With RPBE at r2SCAN's lattice, we obtain for a boron–chromium defect pair (B_Si–Crᵢ) in elemental silicon (Si) (charge state 0, C_3v symmetry) (remark: further local modes may be missing) a smallest bond length r(B–Si) at the defect centre (64-site cell, one-point Brillouin-zone sampling) of 2.064 Å.